Calculated properties

CaP2Pd2 (space group #139) was studied in r2SCAN, where its phonon-limited resistivity at 300 K along the best direction in r2SCAN, with any correction for spin-orbit coupling equals 11.77 μΩ cm.